Simulation summary

Nitrogen at a substitutional site in diamond (carbon) (μ_tot(q = 0) = 1 μB, μ_tot(q = -1) = 0 μB) was studied in r²SCAN (remark: this method missed its lab check), where its charge-state transition level (0/-1) referenced to the VBM equals 4.04 eV and its charge-state transition level (0/-1) under the CBM equals 0.31 eV. the reaction MoO2(acac)2* → MoO2(acac)* + acac* on Mo(110) precovered with 5.7 CH3 per nm² (1.75 nm² cell, acac: acetylacetonate) was studied in r²SCAN+rVV10//rev-vdW-DF2 (remark: the same calculation in rev-vdW-DF2 missed its lab check on clean surfaces' barriers; only an estimate, as no saddle converged), where its barrier height from the adsorbed reactant to the transition state equals 1.65 eV, its transition-state energy referenced to the vapor-phase reactant equals -2.69 eV and its transition-state destabilisation relative to the clean surface, both energies referenced to the gas (positive = less stable) equals 3.89 eV. A surface Ru atom (bonded to H and 9 Ru, and to Si of the adsorbate; 1.1 Å below the adsorbate-free surface's top heavy atom) beside reacted SiH3(NEt2) (split into C4H11NSi (on O and Ru) and 2 × H (on Ru)) on Ru(0001), with a quarter layer of O in hcp hollows (2×2) (coverage 0.99 per nm²) was studied in RPBE ΔSCF on r²SCAN+rVV10 geometries (remark: its lab check passed, but had no case like this; other products may be lower), where its E_B(Ru 3d5/2) (E_F = 0, calibrated to one experimental line) equals 279.68 eV and its Ru 3d5/2 BE shift from the substrate signal equals -0.31 eV. Within r²SCAN, an O atom (neighbours Zn at 1.87 Å (which has 5 O), Zn at 1.94 Å (4 O), In at 2.19 Å (5 O), In at 2.32 Å (4 O); 4.29 Å from the defect) at an O vacancy holding one H (charge 0; as H on metal; the missing O was bonded to 2 In and 1 Zn; nearest metals Zn at 2.0 Å, In at 2.1 Å, In at 2.6 Å, Zn at 2.8 Å and Zn at 3.0 Å) in amorphous In-Zn oxide (In:Zn = 1:5) (remark: a learned potential made the glass; it may ionize in a larger cell; this form is never the stable one in HSE06) is found to have a s-projected atomic spin population (PAW sphere) of 0.005 electrons and a l = 1 projected spin population in the atom's PAW augmentation sphere of 0.045 electrons. An O atom (bonded to 1 Ga and 3 Zn; 3.28 Å from the defect) at interstitial H (charge -1; as a hydroxyl; nearest metals Zn at 2.5 Å, Ga at 2.5 Å, Zn at 2.5 Å, Ga at 2.6 Å and Ga at 3.0 Å) in Ga-Zn-O in the amorphous phase (Ga:Zn at. ratio 1:1) was studied in r²SCAN (remark: such values missed their lab check; a learned potential made the glass; metals trap two of the electrons; includes a lasting rearrangement of the glass), where its ¹⁷O quadrupole coupling constant (C_Q) equals -1.25 MHz and its EFG tensor asymmetry equals 0.38. Within r²SCAN, an In atom (bonded to 5 O; to 6 O without the defect; 3.60 Å from the defect) at interstitial H (charge -1; as a hydroxyl; nearest metals In at 2.4 Å, Zn at 2.5 Å, In at 2.7 Å, In at 2.9 Å and In at 2.9 Å) in In-Zn-O in the amorphous phase (In:Zn at. ratio 5:1) (remark: such values missed their lab check, which had only other elements; a learned potential made the glass; it may ionize in a larger cell; metals trap two of the electrons, and in HSE06 such forms are almost never as stable as charge +1; the sign means little, as η is near 1) is found to have a ¹¹⁵In quadrupole coupling C_Q (eQV_zz/h) of 89 MHz and an EFG tensor asymmetry of 0.90. TiAl3 (titanium trialuminide) (I4/mmm) (D022 structure, shear on the (001) plane in the [010] direction, remaining stresses relaxed to zero) was studied in RPBE, where its τ_true at shear strain γ = 21% equals 13.9 GPa, its τ_true at shear strain γ = 22.8% equals 14.1 GPa, its τ_true at shear strain γ = 23.2% equals 14.0 GPa, its τ_true at shear strain γ = 23.6% equals 13.9 GPa and its τ_true at shear strain γ = 24.1% equals 13.9 GPa. Within r²SCAN, substitutional Pb solute at the (221)[1-10] Σ9 symmetric tilt grain boundary of fcc Cu (GB coverage: 1 Pb/(0.39 nm²), loading: tension along the GB normal, T: 0 K, lateral lattice: fixed, bicrystal: 80 sites, min. width: 5.1 Å, GB spacing: 12 Å, strain reference: clean bicrystal length) (remark: not fully relaxed) is found to have a largest void radius at 18% strain (measured to the nearest nucleus) of 3.2 Å and a maximum sideways shift between adjacent atoms at a strain of 18% of 2.9 Å.